Computed values

LDA run on Al3AgCo2 [P4/mmm] (remark: doubtful: it includes the strain energy of another functional's geometry) finished: formation energy from the elements = -0.5 eV/atom
PBEsol+D3 run on Te2SeO7 [Pmn21], sheet, 1 layer finished: hole effective mass (harmonic mean over directions) = 1.958 m0
HSE06 run on SnPd2Ti [I4/mmm], (100) surface plane, 8.5-Å-thick slab (remark: doubtful: it includes the strain energy of another functional's geometry) finished: E_surf = 1.6 J/m2
PBEsol run on Sn3Ag4Se8 [R-3m], neutral selenium on the tin site, pure-element reservoirs, 30-atom supercell finished: ΔEf = 1.8 eV
r2SCAN run on NaMgIrH6 [F-43m], Mn substituting for Ir, 1 in 4 finished: cell spin magnetic moment = 2 Bohr magnetons, maximum local spin moment = 2.099 Bohr magnetons
PBEsol run on FeCoScGe2 [I-4m2], (100) surface plane, 3.9-Å-thick slab finished: magnetic moment = 0.4 Bohr magnetons per atom
N12-SX run on Al2BAs3 [I-4m2], (100) surface plane, 3.8-Å-thick slab finished: E_vac − E_CBM = 3.5 eV
OFR2 run on BaPtZn [P63/mmc] finished: mean density of states in a window of roughly ±0.4 eV centred on EF = 0.433 states/eV per atom